interstitial O in amorphous InGaZnO4 of low density (5.24 g/cm³), at a site where it rests at charge 0 as a peroxide ion, with O bonded to Ga at 1.99 Å, In at 2.21 Å, and O bonded to Zn at 2.07 Å, In at 2.25 Å, Zn at 2.29 Å; DD-PBE0 (remark: a learned potential made the glass; not checked against measurements, and a related check on crystals missed; a single hole may be bound too weakly; one site in one model; includes a lasting rearrangement of the glass; a lower form of another sort isn't counted); effective correlation energy U: -1.63 eV